Simulation summary

| compound | space group | case | method | remark | result | measured |
|---|---|---|---|---|---|---|
| BaLiSH | P4/nmm, #129 | - | r2SCAN | - | m_e* 0.43 m0 | - |
| Ta₂PtS₃Se₃ | P3m1, #156 | - | HSE06 | - | computed band gap 0.00 eV | - |
| MgCsP | P4/nmm, #129 | - | M05 | - | computed band gap 2.90 eV | - |
| Sc₂Y₄ZnMgN₂ | I4/mmm, #139 | - | PBEsol | - | transverse elastic wave velocity in the polycrystal 3.611 km s⁻¹; θ_D from elastic constants 436.8 K | - |
| SnCdNa₂Te₄ | I4̄, #82 | - | PET-MAD-S 1.6+D3(BJ) (machine-learned potential) | doubtful: it relaxed to a cell whose proportions differ from the given one's by over 8% | average volume per atom 36.7 Å3/atom | - |
| Al2Se3 | Imm2 | - | PBEsol | - | polycrystalline shear modulus in the Voigt-Reuss-Hill approximation 19.85 GPa; Young's modulus E in the Hill approximation 49.19 GPa; VRH Poisson's ratio 0.239; aggregate compressional wave velocity V_P 3.838 km s⁻¹; transverse elastic wave velocity in the polycrystal 2.247 km s⁻¹ | - |
| Hf₂MgCaO₆ | Imm2, #44 | - | LDA | - | directional harmonic mean hole mass ⟨1/m_h*⟩⁻¹ 1.066 m0 | - |
| Sn₄PtPd | P4/mmm, #123 | - | MACE-MPA-0 (machine-learned potential) | - | polycrystalline shear modulus in the Voigt-Reuss-Hill approximation 21.14 GPa; Young's modulus E in the Hill approximation 58.13 GPa; elastic stiffness constant C11 105.2 GPa; elastic stiffness constant C12 73.46 GPa; elastic stiffness constant C13 55.16 GPa; elastic stiffness constant C33 120.2 GPa | - |
| CaSnS2 | P4/mmm | - | LDA | - | lowest optical-branch frequency at the BZ center (negative for an imaginary mode) 80.26 cm⁻¹ | - |
| Al₂In₃P₂Sb₃ | R3m, #160 | under uniaxial strain of -1.5% in the [11̄00] direction | PET-OMat-S (machine-learned potential) | - | lowest optical-branch frequency at the BZ center (negative for an imaginary mode) 24.20 cm⁻¹ | - |
| AlTlCu₂SeS₃ | P1, #1 | - | r2SCAN | - | lowest optical-branch frequency at the BZ center (negative for an imaginary mode) 61.74 cm⁻¹ | - |
| D022 tantalum trialuminide | I4/mmm, #139 | biaxially strained by -1% in the (001) plane | HISS+SOC | - | computed band gap 0.00 eV | unstrained TaAl3 (I4/mmm): band gap = 0 eV (metallic, no gap) |
| Al₄GaPSb₄ | R3m, #160 | under biaxial strain of +3% in the (0001) plane, other dimensions fixed | MACE-MPA-0 (machine-learned potential) | without LO-TO splitting | ω_max(Γ) 370 cm⁻¹ | - |
| CaP2O6 | C2/m | - | optPBE-vdW | without LO-TO splitting | ω_max(Γ) 1206 cm⁻¹ | - |
| CrPbF₆ | R3̄m, #166 | - | SOGGA11 | doubtful: it relaxed to a cell whose proportions differ from the given one's by over 8% | E_form -2.31 eV atom⁻¹ | - |
| Sc₂PBi | P6₃/mmc, #194 | at a pressure of 0.5 GPa | MACE-MPA-0 (machine-learned potential) | - | average volume per atom 22.3 Å3/atom | - |